Crystal, Symmetry, Case, lab value, Theory, Polycrystalline longitudinal sound velocity [km/s], vt (polycrystal) [km/s], Debye temperature ΘD from the average sound velocity [K]
AlN, Fm-3m, -, "AlN (P63mc): longitudinal speed of sound = 10.73 km/s (ceramic, sample density 3.254 g/cm3), transverse speed of sound = 6.36 km/s; AlN (hexagonal, P63mc): Debye temperature = 950 K (from elastic constants, from polycrystalline elastic constants)", PET-OMAD-S (machine-learned potential), 11.55, 7.354, 1190
antiperovskite Ca₃PbO, -, at 1 GPa, -, PET-OMAD-S (machine-learned potential), 4.870, 2.988, 352.0